Calculated properties

According to r2SCAN+rVV10, BiIn$_{2}$MnS$_{6}$ (P2$_{1}$/m, No. 11) has a modulus of the manganese nuclear quadrupole coupling e²Qq/h of 18.8 MHz and a max. NQR freq. (Mn) of 5.53 MHz.